DFT results

DFT-r2SCAN gives a neutral Cd vacancy in Cs4Cd6S9 (P1) a change in net magnetic moment per vacancy of 0.00 μB.

DFT-r2SCAN predicts that a neutral O vacancy in Pb3Ir3O11 (Pn-3) has a change in net magnetic moment per vacancy of 0.02 μB.